Relaxed structures from a DFT study of Sb on B's site at the coherent twin boundary on (111) in BAs (F-43m); a rotation twin

They can include metastable forms, forms that only their symmetry keeps from distorting, and reference structures, such as a clean host or a free molecule. Many lattices were held, and may come from another functional. Learned potentials proposed many of the starting structures, and made any amorphous part.

A periodic cell with the fault and a point defect at one site (144 As, 143 B and 1 Sb atoms), relaxed in r2SCAN:
288
Lattice="10.1538 -5.8623 0 0 11.7246 0 0 0 33.2042" pbc="T T T"
As 5.077 -2.932 2.041
As 8.462 -2.932 2.042
As 3.385 -0.001 2.045
As 6.769 -0.001 2.044
As 1.692 2.93 2.045
As 5.076 2.93 2.045
As 8.46 2.93 2.042
As 0 5.861 2.042
As 3.385 5.861 2.044
As 6.769 5.86 2.042
As 1.693 8.793 2.042
As 0 11.723 2.044
B 1.692 -0.978 2.733
B 5.077 -0.978 2.732
B 8.463 -0.979 2.731
B 0 1.953 2.733
B 3.385 1.953 2.734
B 6.769 1.953 2.733
B 1.693 4.884 2.732
B 5.077 4.884 2.733
B 8.461 4.884 2.731
B 0 7.816 2.725
B 3.385 7.816 2.731
B 6.77 7.815 2.725
As 5.077 -0.979 4.802
As 8.463 -0.979 4.799
As 0 1.953 4.802
As 3.384 1.953 4.804
As 6.77 1.953 4.802
As 1.692 4.885 4.802
As 5.077 4.885 4.802
As 8.46 4.884 4.799
As 0 7.816 4.789
As 3.385 7.817 4.799
As 6.769 7.815 4.789
As 1.692 10.746 4.802
B 3.384 -1.955 5.49
B 6.771 -1.961 5.481
B 1.692 0.976 5.493
B 5.077 0.976 5.493
B 8.467 0.978 5.482
B 0 3.907 5.49
B 3.385 3.907 5.493
B 6.769 3.907 5.491
B 10.152 3.903 5.484
B 1.689 6.842 5.482
B 5.081 6.842 5.483
B 8.457 6.839 5.483
As 6.775 -1.964 7.546
As 8.471 0.976 7.548
As 10.149 3.901 7.55
As 1.688 6.847 7.547
As 5.081 6.847 7.548
As 8.454 6.837 7.55
As 3.385 -1.955 7.56
As 1.688 0.974 7.563
As 5.082 0.973 7.562
As 0 3.907 7.56
As 3.384 3.913 7.562
As 6.769 3.907 7.561
B 5.08 -2.928 8.249
B 8.464 -2.937 8.25
B 6.791 -0.014 8.219
B 0.006 5.862 8.249
B 3.384 5.885 8.22
B 10.136 5.851 8.226
B 3.385 -0.003 8.253
B 1.691 2.931 8.252
B 5.078 2.931 8.253
B 8.459 2.926 8.251
B 6.765 5.862 8.251
B 1.69 8.797 8.25
As 5.083 -2.928 10.345
As 8.463 -2.94 10.345
As 3.385 -0.005 10.347
As 6.806 -0.023 10.294
As 1.688 2.932 10.346
As 5.077 2.93 10.348
As 8.46 2.924 10.347
As 10.122 5.842 10.305
As 0.007 5.864 10.345
As 3.385 5.903 10.296
As 6.764 5.863 10.347
As 1.687 8.798 10.346
B 6.778 -1.963 11.043
B 10.151 -1.954 11.047
B 5.121 0.948 10.968
B 1.654 0.954 10.981
B 8.473 0.972 11.043
B 6.77 3.907 11.047
B 10.146 3.902 11.045
B 3.382 3.958 10.97
B 1.691 6.849 11.043
B 5.079 6.849 11.043
B 8.453 6.834 11.044
B 3.385 9.767 11.048
As 5.479 0.733 12.958
As 1.365 0.79 12.996
As 3.372 4.353 12.968
As 6.809 -1.997 13.124
As 10.152 -1.955 13.123
As 8.517 0.966 13.124
As 6.764 3.905 13.123
As 10.119 3.874 13.124
As 8.415 6.825 13.124
As 1.677 6.894 13.124
As 5.095 6.89 13.124
As 3.383 9.77 13.124
B 6.776 -3.912 13.826
B 10.072 -3.906 13.823
B 5.121 -1.064 13.823
B 8.469 -0.982 13.822
Sb 3.435 1.969 13.823
B 6.86 1.952 13.82
B 8.452 4.879 13.82
B 1.639 4.965 13.823
B 5.118 4.962 13.82
B 0.004 7.823 13.827
B 3.385 7.825 13.821
B 1.652 10.677 13.823
As 10.144 -3.909 15.903
As 5.08 -0.985 15.902
As 8.465 -0.979 15.899
As 6.771 1.953 15.9
As 10.152 1.956 15.903
As 1.685 4.894 15.903
As 5.075 4.89 15.901
As 8.455 4.883 15.898
As 3.384 7.822 15.898
As 6.768 7.815 15.903
As 1.686 10.743 15.903
As 3.375 1.952 16.358
B 8.457 -2.931 16.598
B 6.77 -0.002 16.593
B 10.15 0.005 16.598
B 8.46 2.931 16.596
B 3.382 5.866 16.593
B 6.768 5.863 16.596
B 10.148 5.861 16.594
B 1.69 8.792 16.597
B 5.077 8.79 16.598
B 3.383 -0.06 16.665
B 1.637 2.962 16.664
B 5.122 2.958 16.664
As 8.457 -2.928 18.675
As 3.384 -0.037 18.722
As 6.771 0 18.669
As 10.149 0.003 18.675
As 5.106 2.949 18.722
As 8.463 2.935 18.673
As 1.658 2.952 18.722
As 3.383 5.866 18.669
As 6.771 5.865 18.674
As 10.15 5.862 18.67
As 1.692 8.791 18.675
As 5.076 8.79 18.674
B 8.461 -4.883 19.361
B 6.766 -1.953 19.361
B 10.127 -1.938 19.396
B 1.685 0.974 19.371
B 5.082 0.973 19.371
B 8.46 0.981 19.361
B 3.383 3.917 19.37
B 6.791 3.923 19.394
B 1.69 6.839 19.361
B 5.077 6.839 19.361
B 3.384 9.742 19.396
B 0 9.772 19.361
As 8.461 -4.883 21.435
As 6.768 -1.953 21.435
As 1.688 0.976 21.441
As 5.08 0.975 21.441
As 8.46 0.979 21.434
As 3.383 3.913 21.44
As 1.691 6.839 21.435
As 5.076 6.839 21.435
As -0.001 9.772 21.434
As 10.141 -1.946 21.454
As 6.78 3.916 21.452
As 3.384 9.757 21.453
B 6.768 -3.908 22.123
B 10.15 -3.906 22.129
B 5.076 -0.98 22.128
B 8.453 -0.972 22.135
B 3.384 1.954 22.123
B 6.771 1.957 22.128
B 10.153 1.955 22.123
B 1.688 4.887 22.129
B 5.078 4.888 22.128
B 8.467 4.89 22.134
B 3.383 7.808 22.134
B 1.691 10.744 22.128
As 6.769 -3.907 24.193
As 10.152 -3.908 24.196
As 5.077 -0.978 24.196
As 8.457 -0.974 24.199
As 3.384 1.954 24.193
As 6.77 1.954 24.195
As 1.691 4.886 24.196
As 5.077 4.886 24.195
As 8.465 4.888 24.199
As -0.001 7.817 24.193
As 3.384 7.812 24.199
As 1.691 10.747 24.195
B 8.46 -2.93 24.885
B 0.001 0.001 24.889
B 3.384 0 24.883
B 6.767 0.001 24.889
B 10.152 0.001 24.885
B 1.691 2.931 24.884
B 5.077 2.932 24.883
B 8.462 2.932 24.884
B 3.384 5.86 24.889
B 6.769 5.863 24.884
B 1.692 8.792 24.884
B 5.076 8.792 24.885
As 5.077 -2.932 26.975
As 8.461 -2.932 26.975
As 0 0 26.977
As 3.385 0 26.975
As 6.768 0 26.977
As 1.692 2.931 26.975
As 5.077 2.931 26.974
As 8.462 2.931 26.975
As 0 5.862 26.975
As 3.384 5.861 26.977
As 6.769 5.862 26.975
As 1.692 8.793 26.975
B 6.769 -3.908 27.669
B 1.693 -0.977 27.669
B 5.077 -0.977 27.669
B 8.461 -0.977 27.669
B 0 1.954 27.669
B 3.385 1.954 27.669
B 6.769 1.954 27.669
B 1.692 4.885 27.669
B 5.077 4.885 27.669
B 8.462 4.885 27.669
B 0 7.816 27.669
B 3.385 7.816 27.669
As 6.769 -3.909 29.734
As 1.692 -0.978 29.734
As 5.076 -0.978 29.735
As 8.461 -0.978 29.734
As -0.001 1.954 29.735
As 3.384 1.954 29.734
As 6.769 1.954 29.734
As 1.692 4.885 29.735
As 5.077 4.884 29.734
As 8.461 4.885 29.734
As 0 7.816 29.734
As 3.384 7.816 29.734
B 8.461 -4.886 30.422
B 3.384 -1.954 30.422
B 6.769 -1.955 30.422
B 1.692 0.977 30.422
B 5.077 0.977 30.422
B 8.461 0.976 30.422
B 0 3.908 30.422
B 3.384 3.908 30.422
B 6.769 3.908 30.422
B 1.692 6.839 30.422
B 5.077 6.839 30.422
B 0 9.77 30.422
As 3.384 -1.954 32.49
As 6.769 -1.955 32.49
As 1.692 0.976 32.491
As 5.076 0.976 32.491
As 8.461 0.976 32.49
As 0 3.907 32.49
As 3.384 3.907 32.491
As 6.768 3.907 32.49
As 1.692 6.839 32.49
As 5.076 6.839 32.49
As 8.461 6.839 32.49
As -0.001 9.77 32.49
B 5.076 -2.931 33.177
B 8.462 -2.932 33.178
B -0.001 -0.001 33.179
B 3.384 0 33.18
B 6.769 -0.001 33.179
B 1.692 2.93 33.179
B 5.076 2.93 33.18
B 8.46 2.931 33.177
B 0 5.861 33.178
B 3.384 5.862 33.179
B 6.768 5.861 33.178
B 1.692 8.794 33.178

A periodic cell with the fault and a point defect at one site (144 As, 143 B and 1 Sb atoms), relaxed in r2SCAN:
288
Lattice="10.1538 -5.8623 0 0 11.7246 0 0 0 33.2042" pbc="T T T"
Sb 10.136 5.848 0.037
As 5.073 -2.928 2.061
As 8.459 -2.924 2.064
As 3.39 0.002 2.065
As 6.77 0.003 2.065
As 1.696 2.937 2.065
As 5.081 2.935 2.061
As 8.461 2.929 2.063
As 0 5.859 2.061
As 3.385 5.863 2.065
As 6.766 5.865 2.063
As 1.696 8.789 2.063
As 0.004 0.004 2.592
B 6.767 -3.905 2.756
B 1.748 -1.008 2.836
B 5.08 -0.975 2.759
B 8.46 -0.973 2.759
B 0 2.02 2.836
B 3.388 1.957 2.757
B 6.769 1.955 2.758
B 1.694 4.888 2.759
B 5.076 4.887 2.759
B 8.409 4.856 2.836
B 0.001 7.814 2.756
B 3.387 7.815 2.759
As 6.767 -3.905 4.833
As 5.08 -0.978 4.838
As 8.462 -0.971 4.837
As 3.386 1.957 4.833
As 6.765 1.954 4.837
As 1.691 4.891 4.837
As 5.074 4.884 4.837
As 0 7.815 4.833
As 3.388 7.816 4.837
As 1.728 -0.997 4.892
As -0.001 1.998 4.891
As 8.426 4.866 4.892
B 8.454 -4.879 5.536
B 6.772 -1.952 5.523
B 1.699 0.982 5.535
B 5.076 0.977 5.523
B 8.46 0.98 5.523
B 3.382 3.91 5.523
B 1.694 6.842 5.523
B 5.077 6.838 5.523
B 0 9.763 5.536
B 3.413 -1.97 5.562
B -0.001 3.943 5.562
B 6.742 3.894 5.562
As 8.457 -4.882 7.603
As 3.398 -1.962 7.616
As 6.77 -1.954 7.596
As 1.696 0.98 7.603
As 5.075 0.977 7.596
As 8.46 0.979 7.596
As -0.001 3.926 7.616
As 3.383 3.909 7.596
As 6.755 3.901 7.616
As 1.692 6.842 7.596
As 5.078 6.839 7.596
As -0.001 9.766 7.603
B 5.085 -2.935 8.299
B 8.462 -2.926 8.291
B 0 0.001 8.286
B 3.387 -0.002 8.291
B 6.768 0.001 8.286
B 1.691 2.936 8.291
B 5.068 2.927 8.298
B 8.457 2.93 8.292
B 0 5.873 8.299
B 3.384 5.863 8.286
B 6.765 5.86 8.292
B 1.696 8.793 8.292
As 5.081 -2.934 10.385
As 8.461 -2.929 10.381
As 0 0.001 10.378
As 3.386 0 10.381
As 6.769 0 10.378
As 1.692 2.933 10.381
As 5.072 2.929 10.385
As 8.46 2.93 10.381
As 0 5.869 10.385
As 3.384 5.863 10.378
As 6.768 5.862 10.381
As 1.693 8.793 10.381
B 8.461 -4.885 11.073
B 3.386 -1.955 11.073
B 6.77 -1.953 11.076
B 1.692 0.978 11.072
B 5.077 0.976 11.076
B 8.46 0.978 11.076
B 0 3.911 11.073
B 3.383 3.91 11.076
B 6.767 3.907 11.073
B 1.693 6.841 11.076
B 5.077 6.838 11.076
B 0 9.771 11.073
As 8.462 -4.885 13.138
As 3.385 -1.954 13.139
As 6.77 -1.953 13.14
As 1.692 0.977 13.138
As 5.078 0.976 13.14
As 8.461 0.977 13.14
As 0 3.909 13.138
As 3.384 3.909 13.14
As 6.769 3.908 13.139
As 1.693 6.84 13.14
As 5.076 6.839 13.14
As 0 9.771 13.138
B 6.769 -3.908 13.826
B 1.692 -0.977 13.826
B 5.077 -0.977 13.827
B 8.462 -0.977 13.827
B 0 1.954 13.825
B 3.385 1.954 13.826
B 6.769 1.954 13.827
B 1.692 4.886 13.827
B 5.077 4.885 13.827
B 8.461 4.886 13.826
B 0 7.817 13.826
B 3.385 7.817 13.827
As 6.77 -3.908 15.894
As 1.693 -0.977 15.894
As 5.077 -0.977 15.894
As 8.462 -0.977 15.895
As 0 1.955 15.894
As 3.385 1.954 15.894
As 6.769 1.954 15.895
As 1.692 4.886 15.894
As 5.077 4.885 15.895
As 8.462 4.885 15.894
As 0 7.817 15.894
As 3.385 7.817 15.895
B 5.077 -2.931 16.582
B 8.462 -2.931 16.582
B 0 0 16.582
B 3.385 0 16.582
B 6.769 0 16.582
B 1.693 2.931 16.582
B 5.077 2.931 16.582
B 8.462 2.931 16.582
B 0 5.863 16.582
B 3.385 5.862 16.582
B 6.769 5.862 16.582
B 1.693 8.794 16.582
As 5.078 2.931 18.65
As 5.078 -2.931 18.65
As 8.462 -2.931 18.65
As 0.001 0 18.65
As 3.385 0 18.65
As 6.77 0 18.65
As 1.693 2.931 18.65
As 8.462 2.931 18.651
As 0.001 5.863 18.65
As 3.385 5.863 18.65
As 6.77 5.863 18.65
As 1.693 8.794 18.65
B 8.462 -4.885 19.338
B 3.385 -1.954 19.338
B 6.77 -1.954 19.337
B 1.693 0.977 19.338
B 5.078 0.978 19.337
B 8.462 0.977 19.338
B 0 3.908 19.338
B 3.385 3.908 19.337
B 6.77 3.908 19.338
B 1.693 6.839 19.337
B 5.077 6.84 19.338
B 0.001 9.771 19.338
As 8.463 -4.885 21.407
As 3.385 -1.954 21.407
As 6.77 -1.954 21.405
As 1.694 0.977 21.407
As 5.078 0.978 21.405
As 8.463 0.977 21.405
As 0.001 3.908 21.407
As 3.386 3.908 21.405
As 6.771 3.909 21.407
As 1.693 6.839 21.405
As 5.078 6.84 21.405
As 0.001 9.771 21.407
B 6.77 -3.908 22.094
B 1.693 -0.977 22.095
B 5.078 -0.975 22.092
B 8.461 -0.978 22.092
B 0.001 1.953 22.095
B 3.386 1.955 22.093
B 6.771 1.954 22.093
B 1.695 4.885 22.092
B 5.078 4.887 22.092
B 8.463 4.886 22.095
B 0.001 7.816 22.094
B 3.384 7.816 22.092
As 6.769 -3.907 24.161
As 1.694 -0.977 24.163
As 5.078 -0.975 24.158
As 8.461 -0.979 24.158
As 0.002 1.953 24.162
As 3.388 1.955 24.161
As 6.773 1.953 24.159
As 1.695 4.884 24.158
As 5.079 4.888 24.159
As 8.463 4.885 24.163
As 0.001 7.814 24.161
As 3.384 7.816 24.158
B 5.072 -2.927 24.843
B 3.387 0.001 24.85
B 1.694 2.931 24.85
B 5.084 2.935 24.844
B 0.001 5.855 24.843
B 8.463 -2.931 24.85
B 0.001 0 24.856
B 6.771 0 24.853
B 8.463 2.931 24.85
B 3.386 5.862 24.853
B 6.77 5.862 24.85
B 1.694 8.793 24.85
As 5.065 -2.923 26.928
As 8.459 -2.93 26.94
As 0.002 0 26.949
As 3.389 0.003 26.94
As 6.771 0 26.946
As 1.698 2.933 26.94
As 5.091 2.939 26.93
As 8.464 2.927 26.94
As 0.002 5.847 26.928
As 3.386 5.863 26.946
As 6.768 5.866 26.94
As 1.693 8.789 26.94
B 6.75 -3.896 27.608
B 1.697 -0.978 27.638
B 5.076 -0.975 27.639
B 8.463 -0.98 27.639
B 0.002 1.957 27.638
B 3.406 1.965 27.611
B 6.774 1.955 27.64
B 1.695 4.882 27.639
B 5.081 4.888 27.64
B 8.461 4.884 27.639
B 0.002 7.792 27.607
B 3.383 7.818 27.639
As 6.737 -3.889 29.663
As 1.698 -0.979 29.707
As 5.076 -0.972 29.711
As 8.459 -0.98 29.71
As 0.002 1.96 29.707
As 3.417 1.972 29.667
As 6.775 1.953 29.712
As 1.698 4.881 29.711
As 5.08 4.89 29.712
As 8.459 4.883 29.708
As 0.002 7.778 29.663
As 3.381 7.815 29.71
B 8.422 -4.86 30.328
B 1.732 0.999 30.333
B 0.002 9.723 30.327
B 3.388 -1.955 30.408
B 6.764 -1.947 30.404
B 5.086 0.98 30.405
B 8.461 0.969 30.404
B 0.001 3.911 30.408
B 3.393 3.914 30.405
B 6.769 3.908 30.408
B 1.696 6.83 30.404
B 5.07 6.842 30.405
As 8.106 -4.672 32.331
As 2.024 1.169 32.344
As 0.006 9.35 32.328
As 3.384 -1.953 32.488
As 6.733 -1.915 32.488
As 8.446 0.928 32.489
As 5.124 0.989 32.489
As 0.001 3.908 32.488
As 3.419 3.944 32.489
As 6.774 3.911 32.488
As 1.708 6.789 32.488
As 5.027 6.851 32.489
B 5.07 -2.926 33.187
B 8.42 -2.854 33.186
B 3.465 -0.001 33.187
B 6.766 0 33.192
B 5.086 2.937 33.186
B 8.422 2.859 33.185
B 1.731 3.002 33.187
B 0.001 5.854 33.187
B 3.384 5.859 33.192
B 6.687 5.864 33.185
B 1.738 8.72 33.186

A periodic cell with the fault and a point defect at one site (144 As, 143 B and 1 Sb atoms), relaxed in r2SCAN:
288
Lattice="10.1538 -5.8623 0 0 11.7246 0 0 0 33.2042" pbc="T T T"
As 5.064 -2.924 2.016
As 8.457 -2.93 2.025
As -0.001 0 2.033
As 3.386 0.003 2.025
As 6.768 0 2.033
As 1.695 2.933 2.025
As 5.088 2.938 2.017
As 8.461 2.928 2.025
As -0.001 5.849 2.016
As 3.384 5.863 2.033
As 6.766 5.865 2.025
As 1.691 8.79 2.025
B 6.75 -3.897 2.691
B 1.694 -0.978 2.716
B 5.074 -0.974 2.72
B 8.46 -0.98 2.72
B -0.001 1.957 2.716
B 3.402 1.965 2.692
B 6.772 1.955 2.72
B 1.692 4.883 2.72
B 5.078 4.888 2.72
B 8.459 4.884 2.716
B -0.001 7.796 2.691
B 3.381 7.818 2.72
As 6.738 -3.89 4.749
As 10.153 1.919 4.749
As 10.153 -3.899 4.786
As 1.699 -0.981 4.785
As 5.074 -0.972 4.794
As 8.458 -0.981 4.794
As 3.413 1.972 4.751
As 6.774 1.954 4.794
As 1.694 4.881 4.794
As 5.078 4.891 4.794
As 8.453 4.881 4.785
As 3.378 7.817 4.794
B 8.423 -4.863 5.411
B 1.728 0.999 5.413
B -0.001 9.727 5.411
B 3.386 -1.955 5.491
B 6.761 -1.948 5.487
B 5.085 0.982 5.487
B 8.459 0.968 5.487
B -0.001 3.912 5.491
B 3.391 3.914 5.487
B 6.766 3.908 5.491
B 1.693 6.831 5.487
B 5.067 6.844 5.487
As 8.206 -4.737 7.432
As 1.942 1.122 7.436
As 0 9.477 7.432
As 3.381 -1.951 7.567
As 6.736 -1.921 7.569
As 8.449 0.933 7.569
As 5.119 0.99 7.569
As -0.001 3.905 7.567
As 3.416 3.94 7.569
As 6.772 3.911 7.567
As 1.703 6.796 7.569
As 5.032 6.852 7.569
B 5.067 -2.925 8.271
B 8.418 -2.875 8.261
B 3.452 0.011 8.262
B 6.768 0.001 8.276
B 5.086 2.938 8.271
B 8.436 2.867 8.261
B 1.735 2.986 8.262
B 0 5.852 8.271
B 3.383 5.862 8.276
B 6.7 5.874 8.261
B 1.718 8.729 8.261
Sb 10.148 5.86 8.572
As 5.072 -2.927 10.37
As 8.448 -2.933 10.37
As 3.389 0.014 10.371
As 6.769 0.001 10.376
As 1.706 2.929 10.371
As 5.082 2.935 10.37
As 8.471 2.923 10.37
As 0 5.857 10.37
As 3.384 5.863 10.376
As 6.766 5.876 10.37
As 1.683 8.784 10.371
B 3.378 -1.95 11.06
B 6.763 -1.953 11.072
B 5.08 0.983 11.072
B 8.464 0.973 11.072
B 0 3.902 11.06
B 3.391 3.91 11.072
B 6.775 3.913 11.06
B 1.69 6.834 11.072
B 5.074 6.845 11.072
B 8.388 -4.842 11.157
B 1.766 1.021 11.158
B 0 9.687 11.157
As 0.001 0.001 11.266
As 3.383 -1.952 13.142
As 0 3.907 13.142
As 6.771 3.91 13.142
As 8.41 -4.854 13.225
As 6.76 -1.952 13.151
As 1.745 1.008 13.225
As 5.083 0.985 13.152
As 8.465 0.969 13.151
As 3.394 3.91 13.152
As 1.689 6.831 13.151
As 5.071 6.848 13.151
As 0 9.711 13.225
B 5.074 -0.97 13.831
B 8.457 -0.982 13.831
B 6.776 1.954 13.831
B 1.697 4.88 13.831
B 5.08 4.892 13.831
B 3.378 7.816 13.831
B 6.726 -3.882 13.89
B 1.702 -0.982 13.857
B 0 1.966 13.857
B 3.429 1.98 13.891
B 8.452 4.88 13.857
B 0 7.767 13.89
As 6.749 -3.896 15.941
As 1.7 -0.981 15.923
As 5.075 -0.975 15.909
As 8.462 -0.98 15.909
As 0.001 1.963 15.923
As 3.406 1.966 15.941
As 6.773 1.956 15.909
As 1.693 4.882 15.909
As 5.08 4.888 15.909
As 8.455 4.882 15.922
As 0 7.793 15.941
As 3.382 7.818 15.909
B 5.064 -2.924 16.617
B 8.456 -2.929 16.609
B 0 0 16.599
B 3.39 0.004 16.609
B 6.77 0 16.596
B 1.698 2.934 16.609
B 5.09 2.939 16.617
B 8.463 2.926 16.609
B 0 5.848 16.617
B 3.385 5.863 16.596
B 6.765 5.866 16.609
B 1.692 8.788 16.609
As 5.069 -2.927 18.681
As 8.46 -2.93 18.676
As 0.001 0 18.669
As 3.388 0.001 18.676
As 6.77 0 18.669
As 1.695 2.933 18.676
As 5.086 2.936 18.681
As 8.462 2.929 18.676
As 0.001 5.853 18.681
As 3.385 5.862 18.669
As 6.767 5.863 18.676
As 1.693 8.791 18.676
B 8.462 -4.885 19.36
B 3.381 -1.952 19.369
B 6.767 -1.953 19.362
B 1.693 0.977 19.36
B 5.08 0.978 19.362
B 8.462 0.974 19.362
B 0 3.904 19.369
B 3.388 3.909 19.362
B 6.773 3.91 19.369
B 1.693 6.836 19.362
B 5.075 6.841 19.362
B 0 9.77 19.36
As 8.462 -4.886 21.429
As 3.383 -1.953 21.434
As 6.769 -1.953 21.43
As 1.693 0.977 21.429
As 5.079 0.977 21.43
As 8.462 0.975 21.43
As 0.001 3.906 21.434
As 3.386 3.909 21.43
As 6.772 3.909 21.434
As 1.693 6.838 21.43
As 5.076 6.84 21.43
As 0 9.77 21.429
B 6.769 -3.908 22.116
B 1.691 -0.977 22.119
B 5.077 -0.977 22.118
B 8.462 -0.978 22.118
B 0 1.952 22.119
B 3.385 1.954 22.116
B 6.77 1.954 22.118
B 1.693 4.884 22.118
B 5.078 4.886 22.118
B 8.463 4.886 22.119
B 0 7.815 22.116
B 3.384 7.816 22.118
As 6.769 -3.908 24.183
As 1.692 -0.977 24.185
As 5.077 -0.977 24.184
As 8.462 -0.978 24.184
As 0 1.953 24.185
As 3.385 1.954 24.183
As 6.77 1.954 24.184
As 1.693 4.885 24.184
As 5.077 4.885 24.184
As 8.462 4.885 24.185
As 0 7.816 24.183
As 3.385 7.816 24.184
B 5.077 -2.931 24.873
B 8.461 -2.932 24.873
B 0 0 24.874
B 3.385 0 24.873
B 6.769 0 24.873
B 1.693 2.93 24.873
B 5.077 2.931 24.873
B 8.462 2.931 24.873
B 0 5.862 24.873
B 3.385 5.862 24.873
B 6.77 5.862 24.873
B 1.692 8.793 24.873
As 5.077 -2.931 26.962
As 8.461 -2.932 26.962
As 0 0 26.961
As 3.384 0 26.962
As 6.769 0 26.962
As 1.692 2.931 26.962
As 5.077 2.931 26.962
As 8.462 2.931 26.962
As 0 5.862 26.962
As 3.385 5.862 26.962
As 6.769 5.862 26.962
As 1.692 8.793 26.962
B 6.769 -3.908 27.656
B 1.692 -0.977 27.655
B 5.077 -0.977 27.655
B 8.461 -0.977 27.655
B 0 1.953 27.655
B 3.385 1.954 27.656
B 6.769 1.954 27.655
B 1.693 4.885 27.655
B 5.077 4.885 27.655
B 8.462 4.886 27.655
B 0 7.816 27.656
B 3.385 7.816 27.655
As 6.769 -3.908 29.721
As 1.691 -0.977 29.718
As 5.076 -0.977 29.719
As 8.461 -0.977 29.719
As 0 1.953 29.718
As 3.384 1.954 29.721
As 6.769 1.954 29.719
As 1.692 4.885 29.719
As 5.077 4.886 29.719
As 8.462 4.886 29.718
As 0 7.816 29.721
As 3.384 7.816 29.719
B 8.462 -4.885 30.408
B 3.383 -1.953 30.403
B 6.769 -1.953 30.407
B 1.692 0.977 30.408
B 5.077 0.977 30.407
B 8.461 0.977 30.407
B 0 3.906 30.404
B 3.385 3.909 30.407
B 6.771 3.909 30.404
B 1.692 6.839 30.407
B 5.076 6.84 30.407
B 0 9.771 30.408
As 8.461 -4.885 32.476
As 3.381 -1.952 32.469
As 6.767 -1.953 32.475
As 1.692 0.977 32.476
As 5.078 0.978 32.475
As 8.461 0.975 32.475
As -0.001 3.905 32.469
As 3.386 3.909 32.475
As 6.771 3.91 32.469
As 1.691 6.838 32.475
As 5.075 6.84 32.475
As -0.001 9.771 32.476
B 5.069 -2.927 33.156
B 8.461 -2.931 33.161
B -0.001 0 33.166
B 3.385 0 33.161
B 6.769 0 33.166
B 1.692 2.932 33.161
B 5.083 2.935 33.156
B 8.461 2.931 33.161
B -0.001 5.855 33.156
B 3.384 5.863 33.166
B 6.768 5.863 33.161
B 1.692 8.793 33.161
